Calculated properties

Calculations on LiMoOsAl [F-43m, no. 216] (-1.2% (001) biaxial strain) with MS0 yield an average DOS within approximately ±0.2 eV of the Fermi level of 0.104 states/eV per atom, a ΔE vs. the undeformed cell of 3.616 meV per atom and a mean in-plane stress σ∥ (positive = tensile) of -3.384 GPa.
With HSE06+D3(BJ), we obtain for WReS3Te [P3m1, no. 156] an average DOS within approximately ±0.2 eV of the Fermi level of 0.279 states/eV per atom, a polycrystalline shear modulus in the Voigt-Reuss-Hill approximation of 52.81 GPa, an aggregate Young's modulus Y (VRH) of 129.2 GPa, an elastic modulus C11 of 248.5 GPa, an elastic modulus C12 of 47.33 GPa and an elastic modulus C13 of 25.51 GPa.
Calculations on MnRhPtSn [F-43m, no. 216] with WC yield an average DOS within approximately ±0.2 eV of the Fermi level of 0.753 states/eV per atom, an average Fermi velocity of 4.280 10⁵ m/s, a spin polarization near the Fermi level of -28.86 % and a largest atomic spin magnetic moment of 3.810 μB.
With r²SCAN+SOC, we obtain for MgWRh2 [P4/mmm, no. 123] (+3% (100) biaxial strain) an average DOS within approximately ±0.2 eV of the Fermi level of 0.628 states/eV per atom and a mean in-plane stress σ∥ (positive = tensile) of 8.849 GPa.
With hybrid DFT (HSE06), we obtain for Ti3Ni2Ga [P4/mmm, no. 123] an average DOS within approximately ±0.2 eV of the Fermi level of 0.635 states/eV per atom, a polycrystalline shear modulus in the Voigt-Reuss-Hill approximation of 45.59 GPa, an aggregate Young's modulus Y (VRH) of 123.9 GPa, an elastic modulus C11 of 194.2 GPa, an elastic modulus C12 of 139.2 GPa and an elastic modulus C13 of 106.1 GPa.
Calculations on V8Pd [I4/mmm, no. 139] with hybrid DFT (HSE06) yield an average DOS within approximately ±0.2 eV of the Fermi level of 0.724 states/eV per atom.
Calculations on W2IrAg [Pmmm, no. 47] with rSCAN yield an average DOS within approximately ±0.2 eV of the Fermi level of 0.522 states/eV per atom and an average Fermi velocity of 4.772 10⁵ m/s.
Calculations on NbRh5 [Cmmm, no. 65] (-2.4% (001) biaxial strain) with LDA (VWN) yield an average DOS within approximately ±0.2 eV of the Fermi level of 0.820 states/eV per atom.
With DFT (PBEsol), we obtain for PbNb2GaSb2 [P-4m2, no. 115] (in the GeNb2GaSb2 lattice) an average DOS within approximately ±0.2 eV of the Fermi level of 0.356 states/eV per atom.
Calculations on Hf3TiN4 [Pmm2, no. 25] with hybrid DFT (HSE06) yield an average DOS within approximately ±0.2 eV of the Fermi level of 0.203 states/eV per atom.
With DFT (PBEsol), we obtain for RuNiZn2 [P4/mmm, no. 123] an average DOS within approximately ±0.2 eV of the Fermi level of 0.955 states/eV per atom, an average Fermi velocity of 3.087 10⁵ m/s, a polycrystalline shear modulus in the Voigt-Reuss-Hill approximation of 48.17 GPa, an aggregate Young's modulus Y (VRH) of 133.3 GPa, an elastic modulus C11 of 202.6 GPa and an elastic modulus C12 of 197.2 GPa.
With AM05, we obtain for AlZr [P-3m1, no. 164] an average DOS within approximately ±0.2 eV of the Fermi level of 0.763 states/eV per atom and an average Fermi velocity of 4.059 10⁵ m/s.
Calculations on Ca3AuN [Pm-3m, no. 221] with DFT (r2SCAN) yield an average DOS within approximately ±0.2 eV of the Fermi level of 0.505 states/eV per atom.
With DFT (r2SCAN), we obtain for LaIrAsO [P4/nmm, no. 129] an average DOS within approximately ±0.2 eV of the Fermi level of 0.286 states/eV per atom.
With DFT (r2SCAN), we obtain for V3InO6 [R3, no. 146] an average DOS within approximately ±0.2 eV of the Fermi level of 0.293 states/eV per atom, a spin polarization near the Fermi level of 100 % and a largest atomic spin magnetic moment of 1.687 μB.
Calculations on In3Te4 [R-3m] (-0.5% biaxial strain in the (0001) plane) with r²SCAN+D3(BJ) yield an average DOS within approximately ±0.2 eV of the Fermi level of 0.200 states/eV per atom, a ΔE vs. the undeformed cell of 0.339 meV per atom and a mean in-plane stress σ∥ (positive = tensile) of -0.430 GPa.
With DFT (PBEsol), we obtain for La2InSi [P4/mmm, no. 123] (in the La2InGa lattice) an average DOS within approximately ±0.2 eV of the Fermi level of 0.964 states/eV per atom, a direction-averaged Drude plasma frequency of 3.721 eV, an in-plane Drude plasma frequency of 3.896 eV, a c-axis unscreened plasma energy of 3.343 eV, a direction-averaged ρλ of 15.74 10⁻¹⁶ Ω m² and a ρ0λ within the basal plane of 14.11 10⁻¹⁶ Ω m².
Calculations on WCu [P4/mmm, no. 123] with hybrid DFT (HSE06) yield an average DOS within approximately ±0.2 eV of the Fermi level of 0.619 states/eV per atom and an average Fermi velocity of 5.912 10⁵ m/s.
With MS-PBEl, we obtain for Ag2NiSi [P63/mmc, no. 194] an average DOS within approximately ±0.2 eV of the Fermi level of 0.456 states/eV per atom.
With DFT (PBEsol), we obtain for Cu2Al [P21/m, no. 11] an average DOS within approximately ±0.2 eV of the Fermi level of 0.217 states/eV per atom.
Calculations on Nb3Mo4 [R-3m] with DFT (PBEsol) yield an average DOS within approximately ±0.2 eV of the Fermi level of 0.523 states/eV per atom, a polycrystalline shear modulus in the Voigt-Reuss-Hill approximation of 96.13 GPa, an aggregate Young's modulus Y (VRH) of 254.2 GPa, an elastic modulus C11 of 367.0 GPa, an elastic modulus C12 of 165.1 GPa and an elastic modulus C13 of 192.3 GPa.
Calculations on InAlSe2Te [Cm, no. 8] (-1.6% (001) biaxial strain) with HSE06+D3(BJ) yield an average DOS within approximately ±0.2 eV of the Fermi level of 0.057 states/eV per atom, a ΔE vs. the undeformed cell of 5.232 meV per atom and a mean in-plane stress σ∥ (positive = tensile) of -2.219 GPa.
Calculations on TiW2Al2 [P4/mbm, no. 127] with hybrid DFT (HSE06) yield an average DOS within approximately ±0.2 eV of the Fermi level of 0.204 states/eV per atom.
With DFT (PBEsol), we obtain for HfCu6Ga [P4/mmm] (on the lattice of HfRh6Ga) an average DOS within approximately ±0.2 eV of the Fermi level of 0.619 states/eV per atom.
With TM, we obtain for InGa3NAs3 [Pm] (+1% biaxial strain in the (010) plane) an average DOS within approximately ±0.2 eV of the Fermi level of 0.053 states/eV per atom.
Calculations on SiWO5 [Amm2, no. 38] with DFT (r2SCAN) yield an average DOS within approximately ±0.2 eV of the Fermi level of 0.147 states/eV per atom.
Calculations on Ti4C3 [C2/m, no. 12] with DFT (r2SCAN) yield an average DOS within approximately ±0.2 eV of the Fermi level of 0.388 states/eV per atom.
With HSEsol+SOC, we obtain for TiMoCN [P4mm, no. 99] (in the TiNbCN lattice) an average DOS within approximately ±0.2 eV of the Fermi level of 0.425 states/eV per atom.
With HISS+SOC, we obtain for Cd2PtAg [P4/mmm, no. 123] (in the Mg2PtAg lattice) an average DOS within approximately ±0.2 eV of the Fermi level of 0.244 states/eV per atom and an average Fermi velocity of 11.83 10⁵ m/s.
With BEEF-vdW, we obtain for Ta4Mn [I4/m] an average DOS within approximately ±0.2 eV of the Fermi level of 0.854 states/eV per atom.
Calculations on aluminum (Al) [Cmcm, no. 63] with hybrid DFT (HSE06) yield an average DOS within approximately ±0.2 eV of the Fermi level of 0.344 states/eV per atom and an average Fermi velocity of 14.12 10⁵ m/s.
With DFT (r2SCAN), we obtain for Au2Al [P-62m, no. 189] an average DOS within approximately ±0.2 eV of the Fermi level of 0.320 states/eV per atom.